Calculated properties

Within DFT-PBEsol, RbSrSb [P4/nmm] is found to have a lowest q = 0 optical phonon frequency ν_opt (minus sign if imaginary) of 30.23 cm^-1.
Within DFT-r2SCAN, MgAu₂SnTe₄ [I4̄, #82] is found to have a lowest q = 0 optical phonon frequency ν_opt (minus sign if imaginary) of 13.82 cm^-1.
Within DFT-HSE06, hR24-tungsten triboride [R3̄m, #166] is found to have a lowest q = 0 optical phonon frequency ν_opt (minus sign if imaginary) of 199.2 cm^-1.
ScIrGa₂ [Cmcm, #63] (under 3 GPa pressure) was studied in DFT-PBEsol, where its lowest q = 0 optical phonon frequency ν_opt (minus sign if imaginary) equals 61.95 cm^-1.